Calculated properties

A Ga atom (bonded to 5 O; 3.34 Å from the defect) at an O vacancy (charge +2; the missing O was bonded to 4 Ga; nearest metals Ga at 2.1 Å, Ga at 2.2 Å, Ga at 2.3 Å, Ga at 2.4 Å and Ga at 3.3 Å) in amorphous form of Ga2O3 was studied in HSE06 on r²SCAN geometries (remark: such values missed their lab check; a learned potential made the glass), where its ⁷¹Ga quadrupolar coupling constant C_Q equals -19.3 MHz.